According to r²SCAN+rVV10, a freestanding (010) film of orthorhombic TiO2 (brookite, space group Pbca) with a thickness of 4 cation layers (orientation given in the axes of a 9.2 × 5.4 × 5.1 Å cell, both faces clean) (remark: not checked against measurements) has an average bond distance in metal layer 1 counting inward from the surface (mean of top and bottom) of 1.872 Å and an average bond distance in metal layer 2 counting inward from the surface (mean of top and bottom) of 1.929 Å.
At the r²SCAN on r²SCAN+rVV10 geometries level, a surface N atom (bonded to 2 H and N; 0.6 Å below the adsorbate-free surface's top heavy atom) beside reacted XeF2 (split into Xe (with no bond to the surface), F (with no bond to the surface) and F (on Si)) on β-Si3N4(0001) slab terminated by 6.0 NH2 and 6.0 NH per square nanometer of surface (surface coverage 0.67 nm⁻²) (remark: other products may be lower) shows an initial-state Bader charge of N (no core hole) of -0.86 e and a final-state Bader charge of N, including the core-hole charge of -0.99 e.
At the r²SCAN ΔSCF on r²SCAN+rVV10 geometries level, an O atom (bonded to C; O-C 1.13 Å) of intact adsorbed Mo(CO)6 on p(2×1)-O/Mo(110) (0.5 ML, threefold hollow) (surface coverage 0.89 nm⁻²) (remark: not checked against measurements; at best metastable, as a reacted form is lower) shows an O 1s binding energy plus the adsorbate-free surface's work function, minus the 1s binding energy of O bonded to C in gaseous hexacarbonylmolybdenum of -1.60 eV, an initial-state part of the O 1s shift (relative to O bonded to C in gaseous hexacarbonylmolybdenum, after adding the adsorbate-free surface's work function) of 0.38 eV and a final-state (screening) part of the O 1s shift (relative to O bonded to C in gaseous hexacarbonylmolybdenum, after adding the adsorbate-free surface's work function) of -1.98 eV.
According to r²SCAN+rVV10, the band of the symmetric C-H stretch of CH3 bonded to C (2 modes per cell) at the reacting site after the step O-H* + Hf(NEtMe)4 → O-Hf(NEtMe)3* + HNEtMe on amorphous SiO2 with 4.1 OH per nm² (1.5 nm² cell) (remark: such values missed their lab check in r2SCAN+rVV10; one small patch, and a learned potential made the glass; the product may have lower forms) has an ω_harm (intensity-weighted mean) of 3025 1/cm, an anharmonic frequency (Morse estimate) of 2897 1/cm and a vibrational wavenumber in the harmonic approximation with hydrogen exchanged for deuterium of 2173 1/cm.
According to rev-vdW-DF2, the reaction cyclo[C(CH3)(NCH3)N(CH3)Si]* → SiN(C(CH3)(NCH3))(CH3)* on Ru(10-11) (remark: not checked against measurements; a pose with a barely broken bond is lower) has an energy of reaction with all species adsorbed separately of -0.42 eV.
According to DD-PBE0, oxygen vacancy in amorphous mixed In–Zn oxide, metal ratio In:Zn = 1:1 (N = 162 atoms, sample 6) (remark: a learned potential made the glass; not checked against measurements) has a (+2/0) charge transition level below the conduction band minimum, between the most stable site of each charge state of 0.07 eV.
At the PBEsol (partly with r²SCAN force constants) + T-matrix and Boltzmann transport level, a carbon-on-aluminum substitution in wurtzite AlN in P6_3mc, hexagonal (q = +1, defect density 1×10²⁰ cm⁻³, without phonon-carrier scattering) (remark: the same calculation in r2SCAN missed its lab check on dopants that give free carriers; the defect's scattering is probably a little low) shows an average phonon-defect relaxation rate 1/τ at 2 THz, force-constant change only of 0.069 ns⁻¹, an average phonon-defect relaxation rate 1/τ at 3 THz, force-constant change only of 0.53 ns⁻¹, an average phonon-defect relaxation rate 1/τ at 4 THz, force-constant change only of 2.4 ns⁻¹, an average phonon-defect relaxation rate 1/τ at 6 THz, force-constant change only of 20 ns⁻¹, an average phonon-defect relaxation rate 1/τ at 8 THz, force-constant change only of 73 ns⁻¹ and an average phonon-defect relaxation rate 1/τ at 12 THz, force-constant change only of 73 ns⁻¹.
According to transition-state theory on optB88-vdW//r²SCAN+rVV10, MoOCl4 adsorbed on bare WC(0001), ending in W (in-plane cell area 0.88 nm², pressure of the gas 10 Pa) (remark: not checked against measurements) has a log10(θ) at adsorption-desorption equilibrium for the intact molecule, 250 °C, reactions ignored of 0.0.